Computed values

crystal; space group; case; method; remark; result
interstitial B near the interface of Si4O5N2 on Si(001); -; 0.5 Å into the amorphous Si4O5N2 from interface 2, bonded to 1 O + 2 Si at charge +1, bonded to 1 N + 1 O + 1 Si at charge -1; TASK; "one site in one model; one charge is only metastable; its depth differs with its charge; the same calculation in HSE06 missed its lab check"; thermodynamic charge-state transition energy (+1/0) from the top of the silicon valence band 1.10 eV
the reaction Rh(acac)(cod)* → Rh(cyclo[CH2CH2CHCHCH2CHCHCH])(acac)* + H* on Rh(211) precovered with 7.3 CO per nm²; -; 1.78 nm² cell, acac: acetylacetonate, cod: 1,5-cyclooctadiene; rev-vdW-DF2; "this method missed its lab check on clean surfaces' barriers; it binds differently on the clean surface"; ΔETS relative to the clean surface (gas-phase reference for both) 2.51 eV
amorphous GeSe; -; reaction Ge-Ge + HCl → Ge-Cl + H-Ge of one molecule with one Ge-Ge bond, at one 2.6 Å bond picked for a low transition state, with the attacked Ge bonded to 3 Se and 1 Ge, and the leaving Ge to 2 Se and 1 Ge at angles of 92° and 93° to the bond; r2SCAN+rVV10; "a learned potential made the glass; the attacked bond doesn't fully break"; calculated Γ-point band gap of the product supercell 0.80 eV
reaction Ni(tmeda)Cl2* + Al* → Ni(tmeda)Cl* + AlCl* on Al-terminated Ni2Al3(10-11); -; tmeda: tetramethylethylenediamine; harmonic transition-state theory on r2SCAN+rVV10//rev-vdW-DF2; "the same calculation in rev-vdW-DF2 missed its lab check on barriers; the barrier may be too low, as DFT didn't follow the whole path"; "log10 of the forward rate constant in site⁻¹ s⁻¹ at 200 °C and unit coverages 5.0; log10 of the forward rate constant in site⁻¹ s⁻¹ at 300 °C and unit coverages 6.4; log10 of the forward rate constant in site⁻¹ s⁻¹ at 400 °C and unit coverages 7.4; log10(k_rev/s⁻¹) at 300 °C, per site at unit coverages 3.4"
the reaction Si3H8* → SiH3SiH2* + SiH3* on Co/Si-terminated CoSi(100) precovered with 2.6 acac per nm²; -; 1.56 nm² cell, acac: acetylacetonate; harmonic transition-state theory on optB88-vdW//rev-vdW-DF2; "the same calculation in rev-vdW-DF2 missed its lab check on clean surfaces' barriers; an adsorbate has partly split; it may split as it lands"; "log10(k1/s⁻¹), forward step, T = 200 °C 1.3; log10(k1/s⁻¹), forward step, T = 300 °C 3.3; log10(k1/s⁻¹), forward step, T = 400 °C 4.7"
zinc-blende InP; F-43m; Na on In's site, charge -1, spin 1/2, about C3v symmetry, nucleus: In with 4 P at 2.55 to 2.57 Å, 2.56 Å from the atom with the most spin, mean of 3 alike; DD-PBE0 on HSE06 geometries; -; local spin population from Voronoi analysis -0.003 electrons
bare monoclinic HfO2(-111); -; "C atom (bonded to 3 H and N; one of 5 alike) of intact adsorbed ZrCp(NMe2)3, coverage 0.76 per nm²"; r2SCAN+rVV10; -; "shortest C-H bond distance 1.08 Å; longest C–H bond 1.10 Å; d(C–N) 1.48 Å; z − z(top heavy atom of the adsorbate-free surface) 2.0 Å"
Ag_6 supported on the 0.5 ML (2×1) phase of O chemisorbed in the threefold hollows of Mo(110); -; lowest-energy isomer identified, without surface reaction; RPBE; "the same calculation in r2SCAN+rVV10 missed its lab check; a larger cell may hold a lower, longer shape; rests on an intact structure that is metastable against reacting with the surface"; ΔE of fission into supported clusters of size 4 and 2 -0.13 eV
fluorinated (110) surface of rutile SnO2 bearing 9.3 F atoms per nm²; -; reaction Sn(SCH3)3* + F* → Sn vacancy + SnF(SCH3)3(g) at a top Sn atom (originally bonded to 5 O and 1 F), 1.29 nm^2 surface supercell; rev-vdW-DF2//r2SCAN+rVV10; "not checked against measurements; a state may be metastable; sensitive to the slab's thickness"; E_des(etch product) 3.18 eV
pristine (0001) facet of α-phase Al2O3; -; C atom (bonded to 2 H, and to O and Al of the surface) of intact adsorbed CH2, surface concentration Γ = 0.73 nm⁻²; r2SCAN ΔSCF on r2SCAN+rVV10 geometries; not checked against measurements; "C 1s chemical shift referenced to the carbon atom bonded to 4 H in the free CH4 molecule -1.11 eV; initial-state contribution to the carbon 1s chemical shift from carbon with 4 bonded hydrogen neighbours in CH4 vapour 0.98 eV; C 1s core-level shift minus its initial-state part, relative to C bonded to 4 H in gas-phase CH4 -2.09 eV"
Os; #194; vacancy-assisted Na migration, occupying the Os lattice site, associated with a missing Os atom; PBEsol on r2SCAN geometries; the same calculation in r2SCAN missed its lab check on differences between solutes; "intrinsic diffusion activation energy (equilibrium vacancies) 6.08 eV; Q at fixed vacancy concentration 2.60 eV"
solid Li2(diglyme)(hfac)2(H2O); -; molecular crystal, P-1, Z = 2 (primitive cell), ordered model of the disordered structure; r2SCAN-D4//rev-vdW-DF2; "the same calculation in rev-vdW-DF2 missed its lab check on differences between like compounds; melting and decomposition are ignored; this method overstates metal-organics' vapor pressures, on average over tenfold; a very soft mode may overstate the entropy and pressure"; "log10(p_vap/Pa) at 25 °C -7.6; log10(p_vap/Pa) at 150 °C 0.8; log10(p_vap/Pa) at 200 °C 2.9; log10(p_vap/Pa) at 250 °C 4.6; T_sub(P_vap = 1 Torr) 452 K"